DFT results

When the reaction Y-O + HBr → Y-Br + H-O of one molecule with one Y-O bond in non-crystalline Y2O3 (product, typical 2.2 Å bond, attacked Y [6 O], leaving O [4 Y, 104°, 106° and 134° to the bond]) is calculated with r²SCAN+rVV10 (remark: a learned potential made the glass; other bonds change too; the molecule falls apart with no barrier; the attacked bond doesn't fully break), the Bader charge of the attacked Y is 2.18 e, the Bader charge of the leaving O is -1.39 e, the Bader charge of the molecule's Br is -0.72 e and the Bader charge of the transferred H is 0.58 e.